## reaction of HBr with Al(OH)₂(H₂O)–OAl(OH)₂(H₂O) (model compound for Al₂O₃) that cleaves the Al–O linkage in aqueous solution, with 3 extra waters treated explicitly, 1 mol L⁻¹ preassembled etchant, direct pathway involving no adduct
ωB97M-V/SMD//B3LYP-D4 results
remark: this method missed its lab check; the metal has fewer neighbors than in many solids, so may react far more easily than its film; the metal may hold too few waters; ωB97M-V's barriers on metals are below measured ones; forms with a further bridge, which can be much lower, were left out
gas-phase electronic contribution to ΔG‡ at 25 °C: 53.4 kJ mol⁻¹
ΔΔG‡_solv (continuum model, 25 °C): -2.6 kJ mol⁻¹
ZPE part of the Gibbs barrier (25 °C): -2.1 kJ mol⁻¹
thermal enthalpy component of the free energy barrier at 25 °C: -0.3 kJ mol⁻¹
entropy term (-TΔS) of the free energy barrier at 25 °C: 1.3 kJ mol⁻¹

## silicon–carbon bond cleavage by HF under aqueous conditions for SiC or SiCO modeled as the cluster Si(OH)₃-CH₂CH₂SiH₃, 3 added explicit waters, c(etchant) = 1 mol/L, along the associative path
ωB97M-V/SMD//B3LYP-D4 results
remark: this method missed its lab check
gas-phase electronic contribution to ΔG‡ at 25 °C: 95.7 kJ mol⁻¹
ΔΔG‡_solv (continuum model, 25 °C): 8.8 kJ mol⁻¹
ZPE part of the Gibbs barrier (25 °C): 4.1 kJ mol⁻¹
thermal enthalpy component of the free energy barrier at 25 °C: -2.2 kJ mol⁻¹
entropy term (-TΔS) of the free energy barrier at 25 °C: 56.5 kJ mol⁻¹

## cleavage of the Si–Ge bond by aqueous HF₂⁻ in the SiH₃-GeH₃ cluster model of SiGe, 3 added explicit waters, c(etchant) = 1 mol/L, along the associative path
ωB97M-V/SMD//B3LYP-D4 results
remark: this method missed its lab check; ωB97M-V's barriers for Ge and SiGe are far above those from measured etch rates
gas-phase electronic contribution to ΔG‡ at 25 °C: 14.9 kJ mol⁻¹
ΔΔG‡_solv (continuum model, 25 °C): 41.7 kJ mol⁻¹
ZPE part of the Gibbs barrier (25 °C): -15.1 kJ mol⁻¹
thermal enthalpy component of the free energy barrier at 25 °C: 5.7 kJ mol⁻¹
entropy term (-TΔS) of the free energy barrier at 25 °C: 32.3 kJ mol⁻¹

## aqueous cleavage of the Si-O bond of Si(CH2NH2)(OH)2-OSiH3 (a cluster model of a low-k film or a silane's monolayer) by water (helped by H3PO4), 3 added explicit waters, c(etchant) = 1 mol/L, along the associative path
ωB97M-V/SMD//B3LYP-D4 results
remark: this method missed its lab check
gas-phase electronic contribution to ΔG‡ at 25 °C: 89.8 kJ mol⁻¹
ΔΔG‡_solv (continuum model, 25 °C): -41.2 kJ mol⁻¹
ZPE part of the Gibbs barrier (25 °C): -4.8 kJ mol⁻¹
thermal enthalpy component of the free energy barrier at 25 °C: -4.3 kJ mol⁻¹
entropy term (-TΔS) of the free energy barrier at 25 °C: 11.0 kJ mol⁻¹

## aqueous cleavage of the Ga-O bond of Ga(OH)2(H2O)-OZn(OH)(H2O)2 (a cluster model of an oxide of In, Ga, Zn or Sn, such as IGZO or ITO) by oxalic acid, 3 added explicit waters, c(etchant) = 1 mol/L, via initial addition of the new group to the metal
ωB97M-V/SMD//B3LYP-D4 results
remark: this method missed its lab check; rough, as its top isn't a saddle; the metal has fewer neighbors than in many solids, so may react far more easily than its film; the metal may hold too few waters; ωB97M-V's barriers on metals are below measured ones; forms with a further bridge, which can be much lower, were left out
gas-phase electronic contribution to ΔG‡ at 25 °C: -7.4 kJ mol⁻¹
ΔΔG‡_solv (continuum model, 25 °C): 55.9 kJ mol⁻¹
ZPE part of the Gibbs barrier (25 °C): -4.4 kJ mol⁻¹
thermal enthalpy component of the free energy barrier at 25 °C: -1.6 kJ mol⁻¹
entropy term (-TΔS) of the free energy barrier at 25 °C: 1.4 kJ mol⁻¹

## Ta-O hydrolysis step in acidic wet etching of Ta₂O₅ (modeled by the TaO(OH)₂-OTaO(OH)₂ cluster) with aqueous H₃O⁺, reactants plus 4 explicit H2O, etchant conc. 1 M, hydrolysis route
ωB97M-V/SMD//B3LYP-D4 results
remark: this method missed its lab check; the metal has fewer neighbors than in many solids, so may react far more easily than its film; the metal may hold too few waters; ωB97M-V's barriers on metals are below measured ones; forms with a further bridge, which can be much lower, were left out
gas-phase electronic contribution to ΔG‡ at 25 °C: 109.9 kJ mol⁻¹
ΔΔG‡_solv (continuum model, 25 °C): -32.7 kJ mol⁻¹
ZPE part of the Gibbs barrier (25 °C): -5.8 kJ mol⁻¹
thermal enthalpy component of the free energy barrier at 25 °C: -1.4 kJ mol⁻¹
entropy term (-TΔS) of the free energy barrier at 25 °C: 0.9 kJ mol⁻¹

## hydrolysis of Si(CH₂SiH₃)(OH)₂–NHSiH₃ (a cluster mimicking SiCN) at the Si–N bond promoted by H₃PO₄(aq), 3 added explicit waters, c(etchant) = 1 mol/L, along the associative path
ωB97M-V/SMD//B3LYP-D4 results
remark: this method missed its lab check; ωB97M-V's Si-N barriers are far below those from measured etch rates
gas-phase electronic contribution to ΔG‡ at 25 °C: -47.1 kJ mol⁻¹
ΔΔG‡_solv (continuum model, 25 °C): 13.2 kJ mol⁻¹
ZPE part of the Gibbs barrier (25 °C): 16.8 kJ mol⁻¹
thermal enthalpy component of the free energy barrier at 25 °C: -2.4 kJ mol⁻¹
entropy term (-TΔS) of the free energy barrier at 25 °C: 61.2 kJ mol⁻¹

## the aqueous cleavage of the Si-N bond of SiH2(NH2)-NHSiH3 (a cluster model of hydrogen-rich nitride or polysilazane) by HF, 3 further explicit waters, etchant at 1 mol/L, associative path
ωB97M-V/SMD//B3LYP-D4 results
remark: this method missed its lab check; probably overstates the barrier, as another protonated group would leave first; ωB97M-V's Si-N barriers are far below those from measured etch rates
gas-phase electronic contribution to ΔG‡ at 25 °C: 88.7 kJ mol⁻¹
ΔΔG‡_solv (continuum model, 25 °C): -17.6 kJ mol⁻¹
ZPE part of the Gibbs barrier (25 °C): -9.2 kJ mol⁻¹
thermal enthalpy component of the free energy barrier at 25 °C: -4.2 kJ mol⁻¹
entropy term (-TΔS) of the free energy barrier at 25 °C: 7.3 kJ mol⁻¹